Computed values

crystal; space group; theory; volume per atom [Å³/atom]
rhombohedral Ca2ScTaO6; #148; SevenNet-0 (machine-learned potential); 12.7
stannite Cu2CoGeSe4; -; PET-OMat-S (machine-learned potential); 22.0
tetragonal TaVPd2; #99; PET-MAD-S 1.6 (machine-learned potential); 15.3
tetragonal Ba2RuRhGe2; #115; PET-OMat-S (machine-learned potential); 28.0